Calculated properties

formula  symmetry  system  method  remark  result  experiment
SrH2CaO2BrCl  Cm, #8  -  AM05  -  atomic volume 18.7 A^3/atom  -
CsRbGeBrCl3  Imm2, #44  -  PBEsol  doubtful: the cell and its end members may not have kept one structure  mixing energy relative to CsRbGeBr4 and CsRbGeCl4 in the I4mm structure 12.29 meV atom⁻¹  -
AuAs  P4/nmm, #129  using the InAs cell parameters  r²SCAN+rVV10  -  DOS near EF (about ±0.2 eV) 0.665 states/eV per atom; ⟨vF⟩ 5.229 10⁵ m/s  -
MgAu2SiSe4  Pmn2_1, #31  -  SOGGA11  -  one-third of the trace of the high-frequency dielectric tensor 7.184; n∞ (orientational average) 2.680  -
Zr3ZnGa3Ge2  P-62m, #189  -  MACE-MPA-0 (machine-learned potential)  -  Voigt–Reuss–Hill shear modulus 30.42 GPa; Young's modulus (Voigt–Reuss–Hill average) 83.48 GPa; elastic tensor component C11 126.3 GPa; elastic tensor component C12 105.9 GPa; elastic tensor component C13 79.67 GPa; elastic tensor component C33 205.3 GPa  -
Rb2ZnO2  I4/mmm, #139  -  HSE06  -  density 3.763 g/cc; avg. NN distance rNN 2.177 angstrom; lattice constant a 4.170 angstrom; lattice parameter c 13.62 angstrom; mean distance between the rubidium site and the 5 closest atoms 2.954 angstrom  -
manganese monotelluride (MnTe)  I-4m2, #119  -  LDA+U  -  maximum local spin moment 4.447 μ_B  MnTe (NiAs type, P63/mmc): ordered moment 5 μB (for Mn)
HfSn4Se9Te  P3m1  -  BEEF-vdW  -  atomic volume 29.8 A^3/atom  -
FeCoSn4  I422, #97  -  HSE06  doubtful  atomic volume 19.9 A^3/atom  -
Rb3TeH  Pm-3m, #221  -  r2SCAN  -  frequency of the lowest Γ-point optical mode (negative values denote imaginary frequencies) 40.70 cm^-1; one-third of the trace of the high-frequency dielectric tensor 3.583; n∞ (orientational average) 1.893; optical anisotropy Δn (ne − no) 0.000  -
HfGaAl2  P4/mmm  -  PBEsol  -  calculated energy gap 0.00 eV  -
MgP2  Pna2_1, #33  -  PBEsol  -  ε(0) 9.7  -
KSnSb  R3m, #160  -  vdW-DF2  doubtful: the gap is so narrow that the bands may be inverted  electron effective mass m* 0.36 m0  -
B7PSb6  I-4m2, #119  -  HSE06  -  calculated energy gap 0.67 eV  -
ordered Hg0.4Zn0.6S0.4Te0.6  R3m, #160  applied [1-100]–[11-20] shear of +3%  B3LYP+SOC  -  E(ε) − E(0) 1.599 meV atom⁻¹; tangential stress 0.613 GPa  -
CaMg2Te3  Immm, #71  -  MS-B86bl  -  atomic volume 29.1 A^3/atom  -